With HSE06, we obtain for ordered AlP0.25As0.25Sb0.5 (Cm, no. 8) (under uniaxial strain of +3% in the [001] direction, other dimensions fixed) a mean distance to the nearest neighbour of 2.497 Å, a shortest distance from As to its first shell of neighbours of 2.489 Å and a longest distance from As to its first shell of neighbours of 2.508 Å.